Calculated properties

r²SCAN predicts that Re on Ca's site in CaF2 (space group Fm-3m) (remark: the spin is unsure) has a no. of unpaired e⁻ (charge +4) of 1, a no. of unpaired e⁻ (charge +3) of 2, a no. of unpaired e⁻ (charge +2) of 1, a no. of unpaired e⁻ (charge +1) of 0.0, a no. of unpaired e⁻ (charge 0) of 3 and a no. of unpaired e⁻ (charge -1) of 2.
r²SCAN gives interstitial Pd in cubic SrTiO3 (space group Pm-3m) (remark: the spin is unsure; a lower state may be missing) a no. of unpaired e⁻ (charge +2) of 0.0, a no. of unpaired e⁻ (charge +1) of 1 and a no. of unpaired e⁻ (charge 0) of 0.0.
r²SCAN gives a vanadium-on-Pb substitution in PZT 50/50 (Pb2ZrTiO6) (space group No. 160) (on the 3a site with 9 O neighbours at a mean 2.77 Å) a no. of unpaired e⁻ (charge +3) of 0.0, a no. of unpaired e⁻ (charge +1) of 2, a no. of unpaired e⁻ (charge 0) of 3, a no. of unpaired e⁻ (charge -2) of 3, a local magnetic moment on the V atom in charge state +1, within its PAW sphere of 1.82 μ_B and a local magnetic moment on the V atom in charge state 0, within its PAW sphere of 2.53 μ_B.
r²SCAN predicts that a Ga-on-Mg substitution in ordered Mg0.25Zn0.75Se (space group No. 215) (an ordered alloy) has a no. of unpaired e⁻ (charge +1) of 0.0 and a no. of unpaired e⁻ (charge 0) of 1.